Computed values

amorphous InGaZnO4, O atom (bonded to 2 In, 1 Ga and 1 Zn; 3.21 Å from the defect) at an O vacancy (charge 0; the missing O was bonded to 1 In, 1 Ga and 1 Zn; nearest metals In at 1.8 Å, Zn at 1.9 Å, Ga at 2.3 Å, In at 2.9 Å and In at 3.5 Å) / r2SCAN (remark: not checked against measurements; a learned potential made the glass; with the core hole its sign may differ) / O 1s BE shift (initial state only) vs. mean O BE of the defect-free film: 0.37 eV / ΔE_B(O 1s, initial state) with respect to the same site in the defect-free cell: -0.18 eV
amorphous In-Ga oxide (In:Ga = 1:5), O atom (bonded to 3 Ga; 2.88 Å from the defect) at interstitial H (charge +1; as a hydroxyl; nearest metals Ga at 2.4 Å, Ga at 2.5 Å, In at 2.7 Å, Ga at 2.8 Å and Ga at 3.0 Å) / r2SCAN (remark: not checked against measurements; a learned potential made the glass; without the cell's charged background, about 0.2 eV higher per unit of positive charge; with the core hole its sign may differ) / O 1s BE shift (initial state only) vs. mean O BE of the defect-free film: -0.02 eV / ΔE_B(O 1s, initial state) with respect to the same site in the defect-free cell: 0.16 eV
amorphous 2:1:1 indium-gallium-zinc oxide, O atom (bonded to 4 In; to 3 In without the defect; 3.53 Å from the defect) at interstitial H (charge -1; as a hydroxyl; nearest metals In at 2.8 Å, In at 2.8 Å, In at 2.9 Å, In at 3.0 Å and In at 3.1 Å) / r2SCAN (remark: not checked against measurements; a learned potential made the glass; it may ionize in a larger cell; metals trap two of the electrons, and in HSE06 such forms are almost never as stable as charge +1; includes a lasting rearrangement of the glass; without the cell's charged background, about 0.2 eV higher per unit of positive charge; with the core hole its sign may differ) / O 1s BE shift (initial state only) vs. mean O BE of the defect-free film: -0.16 eV / ΔE_B(O 1s, initial state) with respect to the same site in the defect-free cell: 0.34 eV
amorphous In-Ga-Zn oxide (In:Ga:Zn = 3:1:1), O atom (bonded to 4 In; 2.86 Å from the defect) at an O vacancy holding one H (charge +1; as H on metal; the missing O was bonded to 3 In and 1 Ga; nearest metals Ga at 1.7 Å, In at 2.3 Å, In at 2.6 Å, In at 2.7 Å and In at 3.3 Å) / r2SCAN (remark: not checked against measurements; a learned potential made the glass; without the cell's charged background, about 0.2 eV higher per unit of positive charge; with the core hole its sign may differ) / O 1s BE shift (initial state only) vs. mean O BE of the defect-free film: -0.18 eV / ΔE_B(O 1s, initial state) with respect to the same site in the defect-free cell: -0.15 eV
amorphous In-Ga-Zn oxide (In:Ga:Zn = 1:3:6), O atom (bonded to 2 Ga and 2 Zn; 3.23 Å from the defect) at interstitial H (charge +1; as a hydroxyl; nearest metals Zn at 2.4 Å, Zn at 2.5 Å, Zn at 2.7 Å, Ga at 2.9 Å and In at 2.9 Å) / r2SCAN (remark: not checked against measurements; a learned potential made the glass; without the cell's charged background, about 0.2 eV higher per unit of positive charge; with the core hole its sign may differ) / O 1s BE shift (initial state only) vs. mean O BE of the defect-free film: 0.58 eV / ΔE_B(O 1s, initial state) with respect to the same site in the defect-free cell: 0.01 eV
indium zinc oxide (amorphous, 1 In per 3 Zn), O atom (bonded to 4 Zn; 3.13 Å from the defect) at interstitial H (charge -1; as H on metal; nearest metals Zn at 1.7 Å, Zn at 1.8 Å, In at 2.7 Å, Zn at 2.7 Å and Zn at 2.9 Å) / r2SCAN (remark: not checked against measurements; a learned potential made the glass; usually not the lowest form at this charge; without the cell's charged background, about 0.2 eV higher per unit of positive charge; with the core hole its sign may differ) / O 1s BE shift (initial state only) vs. mean O BE of the defect-free film: 0.02 eV / ΔE_B(O 1s, initial state) with respect to the same site in the defect-free cell: 0.34 eV
amorphous 1:2:1 indium-gallium-zinc oxide, O atom (bonded to 1 In, 1 Ga and 2 Zn; 3.87 Å from the defect) at an O vacancy (charge 0; the missing O was bonded to 1 In, 1 Ga and 1 Zn; nearest metals Ga at 1.6 Å, Zn at 1.8 Å, In at 2.0 Å, Zn at 3.4 Å and Ga at 3.5 Å) / r2SCAN (remark: not checked against measurements; a learned potential made the glass; with the core hole its sign may differ) / O 1s BE shift (initial state only) vs. mean O BE of the defect-free film: 0.19 eV / ΔE_B(O 1s, initial state) with respect to the same site in the defect-free cell: -0.02 eV
amorphous In-Ga-Zn oxide (In:Ga:Zn = 10:1:1), O atom (bonded to 3 In; 2.68 Å from the defect) at interstitial H (charge -1; as H on metal; nearest metals In at 1.8 Å, In at 1.8 Å, In at 3.2 Å, In at 3.3 Å and In at 3.5 Å) / r2SCAN (remark: not checked against measurements; a learned potential made the glass; usually not the lowest form at this charge; includes a lasting rearrangement of the glass; without the cell's charged background, about 0.2 eV higher per unit of positive charge; with the core hole its sign may differ) / O 1s BE shift (initial state only) vs. mean O BE of the defect-free film: -0.25 eV / ΔE_B(O 1s, initial state) with respect to the same site in the defect-free cell: -0.03 eV